Calculated properties

| crystal | symmetry | case | theory | remark | ¹⁷O A-tensor eigenvalue of smallest magnitude [MHz] | oxygen-17 hyperfine interaction tensor eigenvalue with the middle absolute value [MHz] | largest-magnitude principal value of the ¹⁷O hyperfine tensor [MHz] | core-polarization contribution to the ¹⁷O isotropic hyperfine coupling constant [MHz] |
|---|---|---|---|---|---|---|---|---|
| hexagonal La2O3 | P-3m1 | Y on La's site next to Y on La's site, charge +1, spin 1/2, about Cs symmetry, nucleus: O with 2 Y at 2.28 Å, 1 O at 2.36 Å and 2 La at 2.50 to 2.74 Å, 2.36 Å from the atom with the most spin | HSE | - | 5.35 | 6.21 | -171 | 51.3 |
| HfO2 | Pca21 | Mg on Hf's site next to a vacancy of O, charge +1, spin 1/2, on the O site with 3 Hf at a mean 2.10 Å, about C1 symmetry, nucleus: O with 1 Mg at 2.06 Å and 3 Hf at 2.10 to 2.21 Å, 2.86 Å from the atom with the most spin | HSE | this charge is never the stable one; the electron may be partly the host's own | -0.03 | 0.04 | -10.7 | 2.73 |
| monoclinic ZrO2 | P21/c, #14 | Ti_Zr–V_O center, charge 0, spin 1, on the O site with 3 Zr at a mean 2.09 Å, about C1 symmetry, nucleus: O with 4 Zr at 2.13 to 2.36 Å, 4.38 Å from the atom with the most spin | HSE | - | -0.90 | -1.11 | -6.12 | 0.84 |
| corundum (Al2O3) | - | C_Al–C_Al center, charge +3, spin 1/2, about C1 symmetry, nucleus: O with 4 Al at 1.87 to 2.05 Å, 2.47 Å from the atom with the most spin | HSE | - | 4.45 | 4.55 | -64.7 | 19.1 |
| HfSiO4 | I41/amd, #141 | Al_Si–H_i center, charge -1, spin 1/2, about C1 symmetry, nucleus: O with 1 Al at 1.75 Å, 1 H at 1.90 Å and 2 Hf at 2.04 to 2.20 Å, 1.9 Å from the atom with the most spin | HSE | this charge is never the stable one | -41.6 | -42.0 | -103 | 16.4 |
| periclase (MgO) | - | Na_Mg–V_Mg center, charge +1, spin 2, about C2v symmetry, nucleus: O with 6 Mg at 2.07 to 2.14 Å, 2.81 Å from the atom with the most spin, mean of 2 alike | HSE | - | 0.92 | 0.95 | -7.16 | 2.22 |
| HfZrO4 | Pc | Ag on Hf's site, polar orthorhombic phase, Hf and Zr in alternate (001) planes, charge +1, spin 1, about C1 symmetry, nucleus: O with 2 Hf at 2.09 to 2.13 Å, 1 O at 2.19 Å and 1 Zr at 2.20 Å, 6.3 Å from the atom with the most spin | HSE | a lower, rearranged state exists | 1.14 | 1.47 | -86.1 | 25.1 |